Sn2MoS4Se2 in P-3m1 by r2SCAN+rVV10 => electronic DOS in a window of about ±0.2 eV centered on the Fermi energy 0.261 states/eV per atom
CuNiCo2 in P4mm by DFT (r2SCAN) => electronic DOS in a window of about ±0.2 eV centered on the Fermi energy 0.580 states/eV per atom, Fermi velocity averaged over the Fermi surface 4.545 10⁵ m/s, DOS spin polarization near E_F -52.29 %, maximum site-projected spin moment 1.946 μB, orbital magnetic moment of the most magnetic element 0.078 μB
Pt5Co in C2/m, at 16 GPa by DFT (r2SCAN) => electronic DOS in a window of about ±0.2 eV centered on the Fermi energy 0.976 states/eV per atom, DOS spin polarization near E_F -25.64 %, Hill shear modulus 104.1 GPa, E_VRH 282.9 GPa, maximum site-projected spin moment 2.219 μB, isotropic Poisson ratio (VRH) 0.358
Pb2CSn in Ama2, +1% biaxial strain in the (001) plane by hybrid DFT (HSE06) => electronic DOS in a window of about ±0.2 eV centered on the Fermi energy 0.276 states/eV per atom
fcc silver, -1.5% biaxial strain in the (110) plane by r2SCAN+D3(BJ) => electronic DOS in a window of about ±0.2 eV centered on the Fermi energy 0.255 states/eV per atom, Fermi velocity averaged over the Fermi surface 14.79 10⁵ m/s
VTi5 in Amm2 by DFT (r2SCAN) => electronic DOS in a window of about ±0.2 eV centered on the Fermi energy 1.129 states/eV per atom
Au5Nb in Cmmm, +2% biaxial strain in the (001) plane, other dimensions held by hybrid DFT (HSE06) => electronic DOS in a window of about ±0.2 eV centered on the Fermi energy 0.577 states/eV per atom, E(ε) − E(0) 12.95 meV atom⁻¹, mean in-plane stress σ_∥ (positive = tensile) 5.608 GPa
ScC2 in C2/m by DFT (r2SCAN) => electronic DOS in a window of about ±0.2 eV centered on the Fermi energy 0.090 states/eV per atom
SnAl2BaO6 in P4/mmm by r2SCAN+SOC => electronic DOS in a window of about ±0.2 eV centered on the Fermi energy 0.131 states/eV per atom
PtRu2Zr3 in P4/mmm by DFT (r2SCAN) (remark: doubtful) => electronic DOS in a window of about ±0.2 eV centered on the Fermi energy 0.603 states/eV per atom
Ti2W2Co2NiPt in Cmmm, +1% biaxial strain in the (001) plane by vdW-DF-cx => electronic DOS in a window of about ±0.2 eV centered on the Fermi energy 0.955 states/eV per atom
Ag8In in I4/mmm by AM05 (remark: doubtful: the k-mesh, or the interpolation on it, may be too coarse) => electronic DOS in a window of about ±0.2 eV centered on the Fermi energy 0.278 states/eV per atom